According to r2SCAN+rVV10, the band of the bend of GeH bonded to three Si (mixed with the bend of GeH bonded to Ge and two Si; 2 modes per cell) at the reacting site before the step Si-H* + MoO2Cl2 → Si-MoO2Cl* + HCl on Si0.5Ge0.5(100)-(2×1), with one H on each dimer atom (1.2 nm² cell) (remark: one random arrangement of the alloy) has a share of the named motion in the band of 73 %.

According to optB88-vdW//rev-vdW-DF2, the reaction CH* → C* + H* on Si-terminated NbSi2(10-12) (remark: not checked against measurements) has a reaction energy (each species adsorbed separately) of 0.60 eV.

At the PBEsol ΔSCF on r2SCAN+rVV10 geometries level, a Si atom (in SiH2; bonded to 2 H, and to 4 Mo of the surface) of the adsorbed product of the step SiH2Cl* → SiH2* + Cl* (earlier: SiH2Cl2 dissociates at its bond to Cl) on bare (110)-oriented molybdenum surface (coverage 0.89 per nm²) (remark: not checked against measurements; the product may have lower forms) shows a core-level Si 2p3/2 binding-energy shift (relative to Si bonded to 2 H and 2 Cl in gaseous SiH2Cl2, after adding the adsorbate-free surface's work function) of -4.71 eV.

At the r2SCAN level, a Zn atom (neighbours O at 1.95, 2.00, 2.07 and 2.14 Å; nearest metal Ga at 2.98 Å; 4.01 Å from the defect) at an O vacancy (charge +1; the missing O was bonded to 2 Ga and 1 Zn; nearest metals Ga at 1.5 Å, Ga at 2.0 Å, Zn at 2.1 Å, Ga at 3.3 Å and Ga at 3.4 Å) in amorphous ternary oxide containing gallium and zinc in a mole ratio of 1 to 1 (remark: a learned potential made the glass; this form is never the stable one in HSE06) shows a net s spin on the atom (in its PAW sphere) of 0.003 electrons, a net p spin on the atom (in its PAW sphere) of 0.002 electrons and a net d spin on the atom (in its PAW sphere) of 0.002 electrons.